Computed values

SevenNet-0 (machine-learned potential) run on monoclinic HfO2 finished: total-energy difference E − E_Pca21 = -24.77 meV/atom